{"formula": "In3GaAs3Sb", "sg": "Amm2", "case": "neutral In vacancy (next to 4 As), 32-atom cell, from the pure elements", "xc": "vdW-DF3-opt2", "remark": "doubtful: it includes the strain energy of another functional's geometry", "defect formation energy [eV]": 3.0}
{"formula": "SrMgIrO₆", "sg": "P312", "case": "neutral O vacancy (V_{O}), 27-atom cell, chemical potentials of the pure elements", "xc": "MACE-MPA-0 (machine-learned potential)", "defect formation energy [eV]": 0.6}
{"formula": "TaNbCN", "sg": "P3m1", "case": "neutral Nb vacancy (V_{Nb}) (site 3 of 3), 48-atom cell, chemical potentials of the pure elements", "xc": "MACE-MPA-0 (machine-learned potential)", "defect formation energy [eV]": 2.8}
{"formula": "Ca3InN3", "sg": "P63/m", "case": "neutral In vacancy, 28-atom cell, from the pure elements", "xc": "PBEsol", "defect formation energy [eV]": 3.6}